{"formula": "BaLiO4Ta", "sg": "#82", "xc": "r2SCAN", "crystallographic density D_x [g/cm3]": 5.58, "formation energy with respect to competing phases [meV per atom]": 108, "cohesive energy E_c [eV atom⁻¹]": 6.27}